DFT results

compound & functional & remark & result \\
\hline
a-Al2O3–crystalline Mo3NbC4 interface, interfacial oxygen 4.5 nm⁻² & DFT-r2SCAN & a learned potential made the glass & work function of the parted electrode 5.157 eV \\
a-Al2O3–largely disordered Tl3Sr interface, interfacial oxygen 2 nm⁻² & DFT-r2SCAN & a learned potential made the glass & work function of the parted electrode 3.378 eV; unrelaxed work of separation 2.189 J/m² \\
crystalline Ag3Nb on amorphous HfO2 with 4.5 O/nm² between them & DFT-r2SCAN & a learned potential made the glass & work function of the parted electrode 5.160 eV; unrelaxed work of separation 3.209 J/m² \\
a-ZrO2–Mo3Mn interface & DFT-r2SCAN & a learned potential made the glass & work function of the parted electrode 4.153 eV; unrelaxed work of separation 2.926 J/m² \\
a-Al2O3–crystalline Ti3W interface, interfacial oxygen 4.5 nm⁻² & DFT-r2SCAN & a learned potential made the glass & work function of the parted electrode 4.078 eV; unrelaxed work of separation 2.524 J/m² \\
a-Al2O3–Ag3Hf interface & DFT-r2SCAN & a learned potential made the glass & work function of the parted electrode 3.913 eV; unrelaxed work of separation 1.077 J/m² \\
a-HfO2–largely disordered CuTi interface, interfacial oxygen 4.5 nm⁻² & DFT-r2SCAN & a learned potential made the glass & work function of the parted electrode 4.128 eV \\
largely disordered AgPb on amorphous ZrO2 with 7 O/nm² between them & DFT-r2SCAN & a learned potential made the glass & work function of the parted electrode 4.441 eV \\